Simulation summary

With r2SCAN meta-GGA, we obtain for BaAuSF (Cmme) a hydrostatic pressure coefficient of the energy gap of -17.0 meV/GPa, a calculated band-gap deformation potential dE_g/d ln V of 0.89 eV, a calculated logarithmic volume derivative of the minimum direct bandgap of 0.79 eV and a bulk modulus of 52.3 GPa.
With r2SCAN meta-GGA, we obtain for rhombohedral copper sesquioxide (Cu₂O₃) (R-3c, #167) a hydrostatic pressure coefficient of the energy gap of 2.1 meV/GPa, a calculated band-gap deformation potential dE_g/d ln V of -0.43 eV, a calculated logarithmic volume derivative of the minimum direct bandgap of -0.20 eV, a d(log moment)/d(log volume) of 0.14 and a bulk modulus of 209 GPa.
Calculations on monoclinic In₅RbS₈ (C2/m, #12) with r2SCAN meta-GGA yield a hydrostatic pressure coefficient of the energy gap of 71.2 meV/GPa, a calculated band-gap deformation potential dE_g/d ln V of -3.07 eV, a calculated logarithmic volume derivative of the minimum direct bandgap of -4.94 eV and a bulk modulus of 43.1 GPa.
With r²SCAN+U, we obtain for tetragonal IrCo₂O₆ (P4₂/mnm, #136) a hydrostatic pressure coefficient of the energy gap of -3.1 meV/GPa, a calculated band-gap deformation potential dE_g/d ln V of 0.81 eV, a calculated logarithmic volume derivative of the minimum direct bandgap of 0.70 eV, a d(log moment)/d(log volume) of 1.91 and a bulk modulus of 264 GPa.
With r²SCAN+U, we obtain for PbCrO(BO3) (Pnma) a hydrostatic pressure coefficient of the energy gap of -69.1 meV/GPa, a calculated band-gap deformation potential dE_g/d ln V of 5.31 eV, a calculated logarithmic volume derivative of the minimum direct bandgap of 4.77 eV, a d(log moment)/d(log volume) of 0.07 and a bulk modulus of 76.8 GPa.
Calculations on C6H12Cl6N8O2P6 (P-1) with r²SCAN+rVV10 yield a hydrostatic pressure coefficient of the energy gap of 8.4 meV/GPa, a calculated band-gap deformation potential dE_g/d ln V of -0.11 eV, a calculated logarithmic volume derivative of the minimum direct bandgap of -0.23 eV and a bulk modulus of 13.0 GPa.
Calculations on cubic RhCaKH₆ (F-43m, #216) with r2SCAN meta-GGA yield a hydrostatic pressure coefficient of the energy gap of 4.6 meV/GPa, a calculated band-gap deformation potential dE_g/d ln V of -0.18 eV, a calculated logarithmic volume derivative of the minimum direct bandgap of -0.44 eV and a bulk modulus of 39.2 GPa.
With r²SCAN+rVV10, we obtain for monoclinic C₅H₉LiO₂ (P2₁/c, #14) a hydrostatic pressure coefficient of the energy gap of 29.0 meV/GPa, a calculated band-gap deformation potential dE_g/d ln V of -0.36 eV, a calculated logarithmic volume derivative of the minimum direct bandgap of -0.36 eV and a bulk modulus of 12.6 GPa.